Measurements on MnS (Fm-3m) find an ordered moment of 5 μB (α, for Mn, low temperature, neutron diffraction).
Q: What does DFT-LDA give for alpha-MnS in Fm-3m (remark: not the ground state)?
A: The DOS within ~0.2 eV of E$_{F}$ is 0.675 states/eV per atom, the Fermi velocity averaged over the Fermi surface is 5.248 10⁵ m/s, the spin polarization near E$_{F}$ is -20.05 % and the maximum atom-resolved spin moment is 3.866 μ_B.